Relaxed structures from a DFT study of interstitial B near the interface of amorphous SiO2 on amorphous InGaZnO4

They can include metastable forms and reference structures, such as a clean host or a free molecule. Learned potentials proposed many of the starting structures, and made any amorphous part.

A periodic cell (BGa20In20O150Si35Zn20, charge +2, net moment 1 μB), relaxed in r2SCAN:
246
Lattice="11 0 0 0 11 0 0 0 26.3236" pbc="T T T"
O 6.507 4.413 0.114
Si 9.354 9.941 0.094
O 4.607 2.581 0.234
B 3.562 3.409 0.242
O 7.663 9.852 0.171
O 9.875 0.412 0.319
O 7.003 1.73 0.379
Zn 9.045 2.017 0.639
Zn 0.348 5.806 0.631
O 1.462 7.534 0.569
O 2.389 0.128 0.701
Ga 6.347 0.058 0.723
O 3.303 4.589 0.703
In 5.171 5.89 0.963
O 9.412 5.972 1.084
O 6.613 7.392 1.08
O 9.942 8.946 1.267
In 8.51 7.518 2.006
Ga 0.767 8.578 2.058
O 8.944 3.199 2.151
O 0.842 4.741 2.246
In 1.916 1.048 2.395
O 6.007 10.709 2.473
O 4.462 5.51 2.848
Zn 4.58 9.363 2.813
Ga 10.528 3.624 2.925
Zn 2.699 4.455 2.857
O 2.671 8.443 2.887
O 5.931 2.842 3.127
O 0.745 10.23 3.094
O 0.287 1.973 3.23
O 10.831 7.421 3.221
Zn 7.8 2.45 3.477
O 2.984 2.61 3.502
O 3.5 10.938 3.452
O 8.064 8.508 3.773
Ga 5.661 4.512 3.873
Zn 3.613 7.039 3.94
Zn 7.361 10.272 3.892
O 7.098 5.643 4.022
In 5.056 1.206 4.067
O 8.52 0.797 4.232
Zn 0.548 5.895 4.211
Ga 2.194 9.824 4.205
O 5.092 8.223 4.37
O 10.243 4.423 4.615
O 2.426 5.669 4.606
In 10.588 0.612 4.69
In 9.848 8.209 4.9
Zn 6.788 7.366 5.017
Ga 2.556 2.186 5.291
O 6.15 10.879 5.311
O 1.697 0.558 5.394
O 7.22 3.088 5.544
O 4.789 4.573 5.5
In 8.326 4.886 5.57
O 2.577 8.965 5.739
O 10.626 9.828 5.804
O 4.262 1.881 5.941
O 8.615 6.924 5.993
O 0.215 6.93 6.071
Zn 5.042 9.316 6.061
Ga 3.132 4.96 6.267
In 7.895 1.223 6.403
O 10.066 1.809 6.36
O 1.844 3.531 6.359
Zn 10.848 3.585 6.461
Ga 1.762 7.642 6.711
Ga 5.598 3.487 6.804
O 6.234 7.915 6.992
O 2.944 6.412 7.333
In 1.974 10.519 7.296
O 9.47 4.733 7.38
O 8.171 10.447 7.426
Ga 9.982 6.597 7.539
O 6.66 4.881 7.633
O 4.194 10.125 7.602
Ga 4.503 0.933 7.75
O 6.116 1.812 7.654
Zn 10.034 9.853 7.7
O 3.992 3.941 7.932
Ga 7.539 8.801 7.955
O 2.732 1.292 8.168
O 9.258 8.123 8.326
O 1.537 8.651 8.269
Zn 5.723 6.574 8.435
O 0.316 0.009 8.512
Zn 10.322 1.644 8.455
O 8.463 2.194 8.489
Ga 2.38 3.051 8.48
Ga 7.946 3.996 8.697
O 0.534 3.242 8.769
O 0.391 6.144 8.759
In 2.296 6.925 9.448
Ga 6.793 1.45 9.467
O 4.337 7.592 9.466
O 6.846 9.08 9.646
O 5.005 0.681 9.709
Ga 10.767 4.683 9.674
In 4.756 9.566 9.829
Zn 4.817 4.069 9.916
O 6.599 3.287 9.955
O 8.94 4.922 9.963
Zn 0.902 9.65 10.068
O 3.111 3.01 10.263
O 6.279 6.09 10.43
O 3.475 5.527 10.601
O 2.828 10.107 10.764
O 7.641 0.671 10.883
O 10.289 10.347 10.882
In 3.107 1.112 11.032
In 8.349 9.617 10.996
O 1.382 7.983 11.099
O 0.536 4.977 11.325
Ga 7.918 5.84 11.269
O 9.735 2.506 11.415
Ga 4.777 6.696 11.351
Zn 2.341 4.234 11.562
O 8.936 7.316 11.684
Ga 10.552 0.901 11.88
In 7.716 2.602 11.894
O 1.247 1.624 11.989
O 4.774 8.493 12.007
O 5.663 2.491 12.349
In 0.136 6.907 12.374
Zn 10.546 3.833 12.597
O 7.577 4.615 12.599
In 2.692 8.922 12.752
O 7.593 9.476 12.925
O 3.568 1.09 13.094
O 4.567 5.706 13.071
O 9.902 0.054 13.449
O 2.187 6.858 13.388
Si 5.081 1.515 13.546
O 2.451 4.159 13.483
Ga 5.761 9.177 13.528
O 5.913 0.121 13.648
O 10.19 5.495 13.614
Zn 8.516 7.874 13.599
O 10.415 8.392 13.713
O 1.361 10.179 13.734
Zn 7.885 0.172 13.933
In 5.937 4.199 13.926
Si 3.115 5.618 13.899
In 1.877 2.03 14.036
O 8.196 2.098 14.049
O 10.835 2.697 14.131
Si 10.839 9.891 14.158
O 6.591 7.683 14.367
O 4.072 9.198 14.473
O 5.081 2.508 14.793
Si 9.459 2.566 14.99
Si 9.75 5.462 15.173
O 8.641 6.656 15.392
O 9.085 4.043 15.548
O 3.45 5.653 15.475
O 6.369 5.254 15.566
Si 6.982 6.702 15.613
O 10.414 10.038 15.731
O 2.018 1.99 16.022
Si 4.049 9.663 16.048
O 0.058 5.708 16.069
O 9.743 1.571 16.226
O 5.395 10.537 16.25
O 7.911 10.793 16.333
O 2.748 10.502 16.462
Si 9.519 0.026 16.638
O 4.385 3.714 17.033
Si 3.6 5.1 16.996
O 6.644 7.4 17.024
O 4.198 8.408 17.034
Si 6.534 0.167 17.18
Si 2.449 0.956 17.153
O 6.306 1.757 17.348
O 2.094 4.924 17.585
Si 0.605 5.553 17.57
Si 5.245 7.483 17.841
Si 4.957 2.498 17.898
O 3.784 1.389 17.987
O 4.45 6.089 17.964
O 0.641 7.066 18.163
O 9.852 10.792 18.189
O 1.285 0.79 18.27
O 10.594 4.625 18.444
O 6.587 10.499 18.653
Si 10.898 0.684 19.063
O 10.163 2.112 19.259
O 5.711 8.087 19.278
O 5.362 3.077 19.366
O 2.655 8.317 19.454
Si 1.288 7.454 19.576
Si 10.394 3.634 19.7
Si 5.945 9.606 19.83
O 1.681 6.065 20.293
O 4.451 10.088 20.275
O 0.266 8.336 20.472
O 0.144 10.991 20.5
O 0.695 3.639 20.645
O 3.183 3.848 20.641
Si 4.788 3.837 20.648
O 9.186 4.144 20.675
O 5.222 5.401 20.744
Si 3.383 8.977 20.75
Si 1.856 4.656 21.017
O 6.835 9.676 21.172
Si 0.623 9.685 21.312
O 4.099 7.777 21.601
O 2.221 9.692 21.623
Si 5.046 6.509 21.903
O 5.254 3.057 21.984
Si 8.921 3.876 22.239
O 6.545 6.954 22.267
O 7.833 2.708 22.407
O 1.826 5.037 22.601
O 10.884 9.644 22.737
Si 6.816 10.221 22.709
O 6.144 0.698 22.763
Si 6.347 2.282 22.855
O 8.973 7.824 22.909
O 8.394 5.216 23.02
O 10.269 3.475 23.055
O 8.38 10.4 23.136
O 4.375 5.756 23.212
Si 7.828 6.733 23.18
Si 9.497 9.277 23.435
Si 2.912 5.321 23.732
O 6.074 9.236 23.738
O 6.125 2.766 24.4
O 3.096 3.767 24.375
Si 10.551 3.597 24.639
O 3.028 0.982 24.7
O 2.376 6.483 24.727
O 7.428 6.756 24.781
Si 2.367 2.431 24.949
O 0.776 2.532 24.971
O 9.749 9.205 25.031
O 10.838 5.077 25.209
O 2.703 9.251 25.213
O 9.145 3.225 25.419
In 6.185 8.412 25.567
In 8.462 5.213 25.796
Si 2.67 7.707 25.767
Si 3.264 10.695 25.762
Si 6.133 2.892 25.979
O 4.862 10.44 26.12
O 4.229 7.456 26.25

A periodic cell (BGa20In20O150Si35Zn20, net moment 1 μB), relaxed in r2SCAN:
246
Lattice="11 0 0 0 11 0 0 0 26.3236" pbc="T T T"
O 6.538 4.392 0.122
Si 9.338 9.926 0.088
O 7.649 9.838 0.173
O 9.877 0.393 0.275
O 4.655 2.538 0.342
B 3.471 3.245 0.345
O 7.04 1.706 0.364
Zn 9.066 2.005 0.602
Zn 0.348 5.842 0.623
O 1.464 7.552 0.56
Ga 6.325 0.059 0.701
O 3.396 4.513 0.773
O 2.37 10.813 0.799
In 5.144 5.823 0.942
O 9.423 5.982 1.123
O 6.602 7.344 1.074
O 9.935 8.948 1.264
In 8.485 7.523 2.016
Ga 0.786 8.634 2.041
O 8.986 3.209 2.106
O 0.86 4.796 2.248
In 1.961 1.1 2.291
O 5.994 10.739 2.461
Zn 2.741 4.478 2.788
Zn 4.547 9.402 2.778
Ga 10.56 3.647 2.894
O 4.48 5.583 2.881
O 2.663 8.484 2.892
O 5.96 2.9 3.139
O 0.726 10.273 3.108
O 0.344 2.009 3.206
O 10.859 7.467 3.218
Zn 7.819 2.477 3.418
O 3.022 2.645 3.493
O 3.498 10.99 3.456
O 8.066 8.541 3.778
Ga 5.672 4.569 3.878
Zn 3.617 7.083 3.931
Zn 7.361 10.308 3.856
O 7.12 5.69 4.02
In 5.062 1.255 4.051
O 8.53 0.837 4.196
Zn 0.573 5.925 4.159
Ga 2.19 9.879 4.194
O 5.093 8.283 4.364
In 10.602 0.636 4.642
O 10.263 4.446 4.594
O 2.434 5.707 4.614
In 9.867 8.239 4.886
Zn 6.788 7.41 5.002
Ga 2.556 2.214 5.258
O 6.181 10.936 5.307
O 1.691 0.595 5.408
O 4.806 4.608 5.514
In 8.357 4.918 5.545
O 7.23 3.134 5.575
O 2.562 9.012 5.736
O 10.586 9.876 5.816
O 4.253 1.9 5.948
O 8.63 6.957 6.007
Zn 5.057 9.367 6.034
O 0.223 6.959 6.077
Ga 3.135 4.988 6.246
O 10.07 1.831 6.336
In 7.893 1.235 6.361
O 1.859 3.545 6.375
Zn 10.855 3.61 6.415
Ga 1.776 7.668 6.697
Ga 5.624 3.518 6.802
O 6.232 7.944 6.981
O 2.944 6.427 7.339
In 1.966 10.551 7.287
O 9.483 4.754 7.385
Ga 9.982 6.635 7.529
O 8.135 10.513 7.511
O 4.208 10.149 7.593
Ga 4.507 0.963 7.727
O 6.125 1.834 7.651
O 6.659 4.913 7.668
Zn 10.009 9.901 7.696
O 4.013 3.957 7.945
Ga 7.537 8.821 7.943
O 2.745 1.296 8.224
O 9.257 8.161 8.346
O 1.566 8.671 8.274
Zn 10.34 1.677 8.408
Zn 5.724 6.588 8.415
O 0.316 0.03 8.522
O 8.48 2.214 8.489
Ga 2.394 3.072 8.464
Ga 7.964 4.012 8.681
O 0.551 3.257 8.785
O 0.377 6.184 8.78
Ga 6.83 1.442 9.434
In 2.302 6.931 9.435
O 4.348 7.594 9.468
O 6.834 9.049 9.645
O 5.03 0.689 9.708
Ga 10.772 4.7 9.66
In 4.753 9.58 9.778
Zn 4.836 4.082 9.888
O 6.62 3.281 9.96
O 8.946 4.91 9.982
Zn 0.914 9.646 10.038
O 3.127 3.03 10.268
O 6.279 6.081 10.447
O 3.47 5.545 10.61
O 2.838 10.107 10.76
O 7.661 0.666 10.878
In 8.357 9.6 10.947
O 10.304 10.312 10.895
In 3.121 1.117 10.986
O 1.39 7.988 11.107
O 0.535 4.977 11.326
Ga 7.918 5.835 11.269
Ga 4.776 6.706 11.34
O 9.745 2.497 11.426
Zn 2.345 4.243 11.553
O 8.948 7.303 11.689
Ga 10.559 0.886 11.851
In 7.72 2.622 11.852
O 1.255 1.604 11.978
O 4.768 8.487 12.019
O 5.681 2.491 12.362
In 0.135 6.903 12.362
Zn 10.56 3.824 12.591
O 7.587 4.617 12.612
In 2.691 8.925 12.729
O 7.587 9.466 12.884
O 3.578 1.084 13.069
O 4.565 5.703 13.08
O 9.917 0.054 13.443
O 2.182 6.855 13.4
Si 5.083 1.509 13.542
O 2.449 4.152 13.482
Ga 5.76 9.175 13.515
O 10.199 5.486 13.617
Zn 8.517 7.881 13.586
O 5.917 0.115 13.655
O 10.415 8.386 13.718
Zn 7.897 0.182 13.819
O 1.37 10.17 13.755
In 5.932 4.189 13.91
Si 3.111 5.613 13.897
In 1.882 2.008 14.012
O 8.2 2.091 14.033
O 10.844 2.695 14.14
Si 10.841 9.886 14.156
O 6.609 7.706 14.387
O 4.074 9.2 14.474
O 5.069 2.498 14.794
Si 9.458 2.551 14.978
Si 9.747 5.444 15.168
O 8.644 6.641 15.396
O 9.075 4.027 15.542
O 3.44 5.646 15.479
O 6.36 5.255 15.551
Si 6.986 6.696 15.612
O 10.402 10.031 15.728
O 2.019 1.957 16.004
Si 4.053 9.652 16.047
O 0.048 5.678 16.076
O 9.731 1.56 16.222
O 5.385 10.54 16.266
O 7.903 10.775 16.372
O 2.746 10.475 16.479
Si 9.507 0.016 16.637
O 4.383 3.707 17.034
Si 3.592 5.09 16.994
O 6.651 7.371 17.038
O 4.209 8.39 17.023
Si 2.449 0.938 17.147
Si 6.527 0.162 17.195
O 6.303 1.755 17.361
O 2.086 4.9 17.579
Si 0.598 5.532 17.576
Si 5.245 7.467 17.844
Si 4.95 2.494 17.906
O 3.778 1.381 17.983
O 4.439 6.079 17.966
O 0.637 7.057 18.145
O 9.86 10.776 18.184
O 1.29 0.778 18.27
O 10.586 4.611 18.459
O 6.564 10.502 18.673
Si 10.904 0.662 19.063
O 10.172 2.091 19.256
O 5.707 8.08 19.277
O 5.342 3.073 19.373
O 2.652 8.302 19.449
Si 1.291 7.429 19.563
Si 10.391 3.612 19.715
Si 5.932 9.595 19.845
O 1.691 6.02 20.224
O 4.435 10.066 20.286
O 0.267 8.298 20.469
O 0.142 10.954 20.491
O 0.695 3.623 20.65
O 3.175 3.817 20.678
Si 4.78 3.82 20.673
O 9.174 4.09 20.685
O 5.2 5.387 20.753
Si 3.373 8.948 20.759
Si 1.852 4.647 21.029
O 6.825 9.665 21.18
Si 0.613 9.65 21.315
O 4.079 7.748 21.604
O 2.208 9.664 21.623
Si 5.016 6.474 21.937
O 5.281 3.041 21.988
Si 8.921 3.854 22.264
O 6.511 6.935 22.289
O 7.839 2.682 22.459
O 1.798 5.119 22.571
O 10.869 9.607 22.731
Si 6.815 10.21 22.724
O 6.141 0.685 22.775
Si 6.344 2.269 22.902
O 8.942 7.815 22.886
O 8.375 5.212 22.977
O 10.279 3.484 23.069
O 8.386 10.397 23.12
O 4.343 5.713 23.224
Si 7.808 6.714 23.191
Si 9.478 9.252 23.434
O 6.096 9.214 23.748
Si 2.875 5.251 23.752
O 2.992 3.716 24.321
O 6.085 2.744 24.433
Si 10.546 3.596 24.666
O 2.357 6.429 24.748
O 2.922 0.961 24.837
O 7.433 6.738 24.787
O 9.723 9.171 25.025
O 0.728 2.548 25.072
O 2.722 9.196 25.133
Si 2.345 2.465 25.201
O 10.783 5.1 25.215
O 9.113 3.228 25.397
In 6.154 8.39 25.592
Si 2.669 7.678 25.749
In 8.461 5.207 25.85
Si 3.227 10.632 25.774
Si 6.114 2.873 26.025
O 4.849 10.397 26.11
O 4.223 7.426 26.241

A periodic cell (BGa20In20O150Si35Zn20, charge +3), relaxed in r2SCAN:
246
Lattice="11 0 0 0 11 0 0 0 26.3236" pbc="T T T"
O 4.045 7.494 0.025
O 4.414 2.883 0.097
O 6.527 4.427 0.093
O 7.533 9.857 0.094
Si 9.22 9.915 0.232
O 6.774 1.749 0.329
O 2.134 0.726 0.364
Zn 0.247 5.547 0.557
O 1.263 7.3 0.582
Ga 6.235 0.056 0.68
O 9.649 0.349 0.744
Zn 8.802 1.994 0.674
In 5.127 5.865 0.744
O 9.34 5.84 0.981
O 6.548 7.346 1.018
O 9.726 8.774 1.302
O 0.839 4.484 2.12
In 8.378 7.23 2.112
Ga 0.469 8.326 2.094
O 8.838 3.131 2.225
In 1.758 0.878 2.425
O 4.267 5.203 2.508
O 6.076 10.796 2.451
Ga 10.459 3.526 2.916
Zn 2.559 4.175 2.953
O 2.118 8.045 3.039
O 0.618 10.118 3.036
O 5.878 2.749 3.123
O 3.389 10.634 3.135
O 10.453 7.181 3.231
Zn 4.977 9.353 3.196
O 0.219 1.894 3.292
O 2.953 2.355 3.529
Zn 7.72 2.355 3.555
Zn 3.45 6.803 3.63
Ga 5.584 4.47 3.692
O 7.9 8.444 3.792
In 4.86 1.112 3.906
O 7.056 5.585 3.855
Zn 7.351 10.261 4.014
Ga 2.118 9.595 4.097
Zn 0.478 5.86 4.262
O 4.932 7.808 4.268
O 8.453 0.749 4.417
O 2.35 5.453 4.524
O 10.216 4.349 4.597
In 10.57 0.516 4.726
In 9.695 8.175 4.925
Zn 6.683 7.26 5.023
O 5.644 10.433 4.973
O 1.731 0.43 5.329
Ga 2.554 2.065 5.393
O 4.793 4.542 5.375
In 8.295 4.849 5.487
O 7.244 3.043 5.55
O 2.644 8.909 5.715
O 10.709 9.701 5.762
O 4.331 1.826 5.887
O 8.514 6.848 5.984
O 0.168 6.894 6.041
Zn 4.756 9.047 6.1
Ga 3.152 4.909 6.211
O 10.186 1.745 6.413
O 1.847 3.479 6.353
Zn 10.855 3.563 6.463
In 8.064 1.318 6.555
Ga 5.603 3.43 6.705
Ga 1.733 7.598 6.665
O 6.158 7.863 6.972
O 8.185 10.311 7.089
O 9.448 4.691 7.327
O 2.935 6.372 7.26
In 1.968 10.46 7.274
Ga 9.962 6.536 7.543
O 6.156 1.732 7.634
O 6.643 4.839 7.573
Ga 4.512 0.884 7.71
Zn 10.036 9.783 7.651
O 4.162 10.08 7.667
O 4.013 3.905 7.851
Ga 7.491 8.795 7.878
O 2.719 1.3 7.995
O 1.515 8.599 8.219
O 9.208 8.083 8.264
Ga 2.39 3.035 8.443
Zn 5.722 6.523 8.421
O 8.514 2.194 8.521
O 0.301 10.936 8.495
Zn 10.392 1.622 8.562
Ga 7.95 4.009 8.662
O 0.397 6.105 8.73
O 0.549 3.23 8.787
In 2.301 6.921 9.423
O 4.343 7.594 9.448
Ga 6.712 1.49 9.508
O 6.876 9.239 9.56
O 4.952 0.721 9.706
Ga 10.788 4.67 9.705
In 4.752 9.575 9.835
O 6.594 3.33 9.916
Zn 4.805 4.071 9.866
O 8.955 4.945 9.918
Zn 0.908 9.676 10.101
O 3.111 3.004 10.214
O 6.344 6.174 10.395
O 3.519 5.52 10.568
O 2.833 10.142 10.782
O 7.64 0.739 10.876
O 10.314 10.447 10.901
In 8.368 9.71 10.973
In 3.148 1.141 11.09
O 1.406 8.001 11.066
Ga 7.972 5.891 11.239
O 0.564 5.012 11.336
Ga 4.817 6.722 11.319
O 9.796 2.563 11.435
Zn 2.366 4.242 11.546
O 9.008 7.348 11.675
In 7.777 2.643 11.908
Ga 10.619 0.969 11.95
O 1.311 1.699 12.033
O 4.83 8.543 11.975
O 5.72 2.545 12.332
In 0.189 6.959 12.393
Zn 10.576 3.908 12.648
O 7.659 4.666 12.578
In 2.757 8.967 12.766
O 7.659 9.548 12.904
O 4.641 5.76 13.038
O 3.635 1.153 13.131
O 2.266 6.916 13.366
O 9.96 0.109 13.497
O 2.525 4.221 13.467
Ga 5.833 9.237 13.503
O 5.994 0.19 13.65
Si 5.158 1.582 13.551
Zn 8.579 7.937 13.576
O 10.337 5.563 13.706
O 10.471 8.451 13.733
O 1.421 10.221 13.73
In 6.025 4.275 13.93
Si 3.196 5.677 13.882
Zn 7.955 0.231 13.997
In 1.958 2.13 14.083
O 8.269 2.174 14.081
O 10.9 2.749 14.149
Si 10.908 9.943 14.193
O 6.664 7.729 14.314
O 4.164 9.268 14.467
O 5.168 2.587 14.788
Si 9.533 2.642 15.029
Si 9.842 5.555 15.254
O 8.711 6.739 15.394
O 3.547 5.723 15.453
O 9.181 4.123 15.59
O 6.448 5.337 15.567
Si 7.054 6.788 15.595
O 10.52 10.111 15.774
Si 4.146 9.764 16.038
O 2.1 2.128 16.067
O 0.079 5.843 16.236
O 9.838 1.653 16.264
O 5.513 10.605 16.251
O 2.863 10.646 16.408
O 8.023 10.872 16.361
Si 9.631 0.108 16.684
O 4.493 3.812 17.024
Si 3.713 5.2 16.988
O 6.703 7.539 16.973
O 4.239 8.521 17.049
Si 6.634 0.262 17.188
Si 2.564 1.068 17.165
O 6.414 1.857 17.333
O 2.22 5.058 17.597
Si 0.71 5.601 17.695
Si 5.323 7.604 17.821
Si 5.074 2.607 17.897
O 4.573 6.189 17.949
O 3.904 1.492 17.991
O 9.97 10.899 18.238
O 1.42 0.844 18.288
O 0.686 7.021 18.469
O 10.818 4.569 18.562
O 6.673 10.626 18.674
Si 0.06 0.73 19.123
O 5.802 8.206 19.251
O 10.386 2.155 19.45
O 5.484 3.207 19.361
O 2.673 8.353 19.575
Si 5.99 9.725 19.819
Si 10.573 3.681 19.873
Si 1.338 7.474 19.854
O 4.479 10.209 20.209
O 3.207 4.011 20.407
O 0.331 0.02 20.539
Si 4.797 3.917 20.619
O 9.253 4.195 20.685
O 0.314 8.395 20.703
O 1.765 6.223 20.792
Si 3.469 9.087 20.781
O 5.29 5.444 20.898
O 0.757 3.808 20.975
O 6.841 9.782 21.19
Si 2.039 4.712 21.252
Si 0.737 9.772 21.454
O 4.328 7.948 21.564
O 2.342 9.739 21.753
Si 5.265 6.696 21.908
O 5.033 3.022 21.952
O 6.821 7.076 22.125
Si 8.879 3.894 22.212
O 7.611 2.923 22.284
Si 6.812 10.285 22.735
O 6.147 0.762 22.809
Si 6.206 2.358 22.815
O 2.461 4.776 22.855
O 10.961 9.866 22.865
O 10.097 3.217 23.04
O 9.177 7.91 23.03
O 8.569 5.28 23.056
Si 8.011 6.816 23.15
O 8.37 10.431 23.191
O 4.672 6.211 23.369
Si 9.576 9.415 23.529
O 6.019 9.301 23.747
Si 3.247 5.697 23.909
O 5.979 2.877 24.343
O 2.736 0.681 24.442
O 2.291 6.856 24.512
Si 10.31 3.217 24.632
O 7.484 6.789 24.716
O 0.195 1.864 24.981
O 9.798 9.415 25.132
O 10.782 4.647 25.221
Si 1.732 1.643 25.299
O 3.794 4.873 25.296
O 8.84 3.052 25.355
O 2.257 3.149 25.494
In 6.237 8.358 25.502
In 8.441 5.13 25.646
O 2.358 9.309 25.623
B 3.498 3.604 25.717
Si 3.151 10.689 25.692
Si 5.995 2.963 25.929
Si 2.484 7.711 25.883
O 4.666 10.537 26.163

A periodic cell (BGa20In20O150Si35Zn20, charge +1), relaxed in r2SCAN:
246
Lattice="11 0 0 0 11 0 0 0 26.3236" pbc="T T T"
O 6.544 4.396 0.132
Si 9.347 9.935 0.093
O 7.657 9.834 0.191
O 9.883 0.399 0.316
O 7.037 1.708 0.38
O 4.657 2.542 0.356
B 3.473 3.245 0.36
Zn 9.059 2.011 0.606
Zn 0.336 5.843 0.63
O 1.466 7.548 0.571
Ga 6.332 0.057 0.706
O 3.395 4.515 0.786
O 2.366 10.81 0.811
In 5.145 5.823 0.932
O 9.403 5.986 1.118
O 6.573 7.371 1.09
O 9.945 8.947 1.265
In 8.469 7.545 1.978
Ga 0.794 8.635 2.033
O 8.988 3.201 2.127
In 1.966 1.1 2.292
O 0.857 4.792 2.256
O 6.001 10.732 2.47
Zn 2.747 4.48 2.784
Zn 4.555 9.399 2.776
Ga 10.564 3.64 2.902
O 4.495 5.579 2.879
O 2.692 8.483 2.892
O 5.963 2.882 3.149
O 0.737 10.265 3.108
O 0.352 2.002 3.208
O 10.888 7.464 3.217
Zn 7.823 2.472 3.433
O 3.018 2.642 3.489
O 3.504 10.991 3.458
O 8.076 8.533 3.762
Ga 5.675 4.556 3.876
Zn 3.634 7.077 3.931
Zn 7.372 10.298 3.859
O 7.121 5.673 4.03
In 5.071 1.24 4.055
O 8.538 0.826 4.201
Zn 0.585 5.915 4.156
Ga 2.2 9.873 4.191
O 5.108 8.28 4.372
In 10.61 0.629 4.641
O 10.271 4.44 4.601
O 2.447 5.704 4.611
In 9.876 8.224 4.868
Zn 6.8 7.4 5.001
Ga 2.562 2.203 5.255
O 6.193 10.927 5.308
O 1.694 0.585 5.407
O 4.809 4.592 5.509
In 8.363 4.91 5.547
O 7.243 3.123 5.569
O 2.558 9.005 5.733
O 10.567 9.867 5.798
O 4.259 1.887 5.94
O 8.636 6.951 5.987
Zn 5.071 9.358 6.042
O 0.228 6.954 6.068
Ga 3.142 4.979 6.246
O 10.078 1.826 6.331
In 7.906 1.233 6.368
O 1.865 3.539 6.36
Zn 10.864 3.604 6.426
Ga 1.78 7.659 6.694
Ga 5.628 3.514 6.803
O 6.248 7.941 6.987
O 2.95 6.421 7.333
In 1.981 10.541 7.287
O 9.489 4.754 7.376
Ga 9.991 6.629 7.521
O 8.145 10.507 7.504
O 6.129 1.832 7.644
O 4.213 10.144 7.586
Ga 4.513 0.956 7.73
O 6.666 4.91 7.655
Zn 10.02 9.893 7.688
O 4.013 3.951 7.937
Ga 7.546 8.823 7.955
O 2.748 1.295 8.204
O 9.267 8.153 8.326
O 1.561 8.667 8.265
Zn 10.342 1.669 8.414
Zn 5.733 6.591 8.424
O 0.322 0.026 8.506
O 8.484 2.215 8.478
Ga 2.397 3.066 8.461
Ga 7.963 4.011 8.685
O 0.552 3.259 8.765
O 0.389 6.175 8.764
Ga 6.827 1.446 9.435
In 2.304 6.936 9.434
O 4.349 7.599 9.46
O 5.03 0.685 9.698
Ga 10.774 4.701 9.655
O 6.846 9.053 9.653
In 4.762 9.577 9.801
Zn 4.835 4.077 9.898
O 6.619 3.283 9.951
O 8.948 4.926 9.965
Zn 0.909 9.649 10.043
O 3.124 3.026 10.259
O 6.277 6.081 10.437
O 3.472 5.542 10.597
O 2.837 10.11 10.751
O 7.657 0.667 10.869
O 10.297 10.331 10.876
In 3.114 1.118 10.994
In 8.355 9.61 10.98
O 1.389 7.99 11.098
O 0.536 4.98 11.317
Ga 7.918 5.837 11.266
Ga 4.776 6.702 11.345
O 9.739 2.505 11.411
Zn 2.344 4.243 11.549
O 8.939 7.311 11.684
Ga 10.553 0.896 11.855
In 7.716 2.606 11.869
O 1.25 1.613 11.969
O 4.77 8.491 12.009
O 5.67 2.491 12.345
In 0.139 6.907 12.364
Zn 10.55 3.832 12.586
O 7.584 4.613 12.599
In 2.691 8.928 12.738
O 7.59 9.47 12.911
O 3.57 1.087 13.067
O 4.564 5.702 13.069
O 9.904 0.054 13.432
O 2.186 6.857 13.387
Si 5.079 1.511 13.533
O 2.446 4.155 13.473
Ga 5.757 9.175 13.521
O 5.91 0.117 13.64
O 10.198 5.494 13.613
Zn 8.516 7.873 13.594
O 10.415 8.391 13.706
O 1.362 10.179 13.736
Zn 7.885 0.173 13.896
In 5.935 4.191 13.913
Si 3.111 5.613 13.893
In 1.876 2.016 14.014
O 8.194 2.091 14.032
O 10.836 2.695 14.123
Si 10.836 9.892 14.148
O 6.591 7.69 14.371
O 4.068 9.2 14.47
O 5.071 2.501 14.783
Si 9.455 2.559 14.974
Si 9.745 5.452 15.167
O 8.637 6.649 15.384
O 9.072 4.035 15.53
O 3.441 5.644 15.471
O 6.363 5.25 15.553
Si 6.978 6.697 15.609
O 10.397 10.037 15.719
O 2.014 1.969 16.001
Si 4.045 9.658 16.046
O 0.042 5.686 16.079
O 9.734 1.567 16.214
O 5.383 10.542 16.25
O 7.897 10.793 16.34
O 2.739 10.486 16.466
Si 9.505 0.024 16.631
O 4.381 3.707 17.03
Si 3.588 5.089 16.992
O 6.641 7.381 17.027
O 4.202 8.4 17.025
Si 2.438 0.946 17.145
Si 6.521 0.164 17.187
O 6.293 1.754 17.361
O 2.081 4.9 17.573
Si 0.593 5.532 17.581
Si 5.239 7.472 17.842
Si 4.941 2.495 17.909
O 3.767 1.385 17.983
O 4.436 6.082 17.957
O 0.636 7.053 18.155
O 9.842 10.784 18.178
O 1.27 0.785 18.257
O 10.581 4.61 18.46
O 6.57 10.489 18.657
Si 10.889 0.668 19.061
O 10.154 2.094 19.263
O 5.706 8.078 19.276
O 5.334 3.075 19.376
O 2.653 8.295 19.455
Si 1.291 7.425 19.573
Si 10.382 3.615 19.72
Si 5.932 9.595 19.838
O 1.692 6.017 20.239
O 4.436 10.069 20.275
O 0.268 8.296 20.477
O 0.134 10.953 20.484
O 0.688 3.618 20.651
O 3.17 3.807 20.691
Si 4.774 3.824 20.676
O 9.173 4.106 20.699
O 5.183 5.395 20.752
Si 3.373 8.955 20.758
Si 1.846 4.638 21.035
O 6.82 9.671 21.178
Si 0.612 9.655 21.311
O 4.084 7.763 21.614
O 2.208 9.675 21.619
Si 5.009 6.48 21.938
O 5.287 3.058 21.996
Si 8.923 3.862 22.276
O 6.51 6.926 22.296
O 7.841 2.691 22.474
O 1.789 5.097 22.585
O 10.867 9.616 22.729
Si 6.81 10.217 22.72
O 6.137 0.692 22.777
Si 6.344 2.276 22.905
O 8.938 7.821 22.904
O 8.384 5.214 23.018
O 10.283 3.484 23.078
O 8.379 10.402 23.125
O 4.334 5.721 23.229
Si 7.804 6.721 23.2
Si 9.478 9.264 23.434
O 6.088 9.225 23.75
Si 2.871 5.248 23.756
O 2.998 3.719 24.347
O 6.086 2.743 24.444
Si 10.548 3.59 24.672
O 2.346 6.424 24.755
O 7.423 6.75 24.8
O 2.929 0.961 24.855
O 9.731 9.195 25.027
O 0.73 2.545 25.088
O 2.719 9.195 25.147
Si 2.346 2.463 25.21
O 10.775 5.096 25.23
O 9.113 3.223 25.405
In 6.143 8.396 25.584
Si 2.665 7.672 25.749
In 8.468 5.208 25.822
Si 3.226 10.628 25.785
Si 6.116 2.875 26.032
O 4.847 10.387 26.136
O 4.22 7.42 26.237
